Simulation summary

[HSE06 ΔSCF on r2SCAN+rVV10 geometries] a-Si3N4 with 4.3 NH2/nm² and 4.3 NH/nm², N atom (bonded to 2 C and Zr, and to Si of the surface) of intact adsorbed Zr(NMe2)4, adsorption density 0.86 nm⁻² (remark: not checked against measurements; one small patch, and a learned potential made the glass; the surface is metastable, as it has a lower form; partly dissociated, with a bond stretched by over 18%; a bond of the surface opens): change in N 1s binding energy from that of N bonded to 2 C and Zr in tetrakis(dimethylamino)zirconium vapour = 0.68 eV
[PBEsol ΔSCF on r2SCAN+rVV10 geometries] (101) face of alpha-cristobalite SiO2 carrying 4.9 hydroxyls per square nanometre as single silanols, N atom (in C12H31MoN4; bonded to C and Mo) of the adsorbed product of the step O-H* + Mo(NtBu)2(NMe2)2 → O-Mo(NtBu)(NHtBu)(NMe2)2*, adsorption density 0.61 nm⁻² (remark: not checked against measurements; the product may have lower forms): core-level N 1s binding-energy shift (relative to N bonded to C and Mo in gaseous Mo(NtBu)2(NMe2)2) = 1.20 eV
[r2SCAN ΔSCF on r2SCAN+rVV10 geometries] hydroxylated monoclinic HfO2(-111), with 2.3 terminal OH and 2.3 bridging OH per nm², N atom (bonded to 2 C and Hf; accepting an H bond from O) of intact adsorbed Hf(NEtMe)4, coverage 0.76 per nm² (remark: not checked against measurements): change in N 1s binding energy from its value for N bonded to 2 C and one Hf in tetrakis(ethylmethylamido)hafnium(IV) vapour = -0.18 eV, N 1s binding energy shift excluding final-state screening, with respect to N bonded to 2 C and Hf in gas-phase TEMAHf = 0.92 eV, screening contribution to the N 1s binding energy shift with respect to N bound to 2 C and Hf in gaseous TEMAH = -1.10 eV
[HSE06 ΔSCF on r2SCAN+rVV10 geometries] am-Al2O3 with a surface F concentration of 7.2 at./nm², N atom (bonded to N and O) of intact adsorbed N2O, adsorption density 0.90 nm⁻² (remark: not checked against measurements; one small patch, and a learned potential made the glass; the surface is metastable, as it has a lower form; less sure, as electrons probably drifted into a level that the hole pulls down): core-level N 1s binding-energy shift (relative to N bonded to N and O in gaseous N2O) = 0.37 eV
[RPBE ΔSCF on r2SCAN+rVV10 geometries] Ir(111), with a quarter layer of O in fcc hollows (2×2), N atom (bonded to O of the surface) of reacted NF3 (split into NO (with O from the slab, with no bond to the surface) and 3 × F (on Ir)), coverage 0.98 per nm² (remark: not checked against measurements; other products may be lower): XPS chemical shift of N 1s vs. N bonded to 3 F in NF3(g) (adsorbate-free surface work function added) = -7.89 eV
[r2SCAN ΔSCF] GaN, vacancy-H pair (V_N–H_i), charge 0, atom: N with 4 Ga at 1.92 to 1.96 Å, 3.3 Å from the defect (remark: such values missed their lab check): N 1s core-level binding energy shift from the defect-free crystal = -0.37 eV, N 1s initial-state CLS vs. defect-free bulk = -0.30 eV, final-state relaxation contribution to the N 1s BE shift from the perfect-lattice value = -0.07 eV
[HSE06 ΔSCF on r2SCAN geometries] wurtzite AlN in P63mc, In on Al's site, charge 0, atom: N with 3 Al at 1.86 to 1.88 Å and 1 In at 2.09 Å, 2.1 Å from the defect (remark: such values missed their lab check): N 1s core-level binding energy shift from the defect-free crystal = -0.13 eV
[PBEsol ΔSCF on r2SCAN+rVV10 geometries] 2×1-reconstructed Si(100) slab with both atoms of every dimer singly H-terminated, N atom (in C4H13N2Si; bonded to 2 C and Si; one of 2 alike) of the adsorbed product of the step Si-H* + SiH(NMe2)3 → Si-SiH(NMe2)2* + HNMe2, adsorption density 0.85 nm⁻² (remark: not checked against measurements; the product may have lower forms): ΔEB(N 1s) relative to gas-phase 3DMAS (N bound to 2 C and Si) = -0.89 eV
[r2SCAN ΔSCF on r2SCAN+rVV10 geometries] Ru(0001) slab with an ordered (2×2) overlayer of O adatoms in threefold hcp positions (¼ monolayer), N atom (bonded to 2 C) of intact adsorbed 1,2,4-triazole, adsorption density 0.99 nm⁻² (remark: not checked against measurements): core-level N 1s binding-energy shift (relative to N bonded to 2 C in gaseous triazole, after adding the adsorbate-free surface's work function) = -0.97 eV, initial-state part of the N 1s shift (relative to N bonded to 2 C in gaseous triazole, after adding the adsorbate-free surface's work function) = 1.16 eV, final-state (screening) part of the N 1s shift (relative to N bonded to 2 C in gaseous triazole, after adding the adsorbate-free surface's work function) = -2.13 eV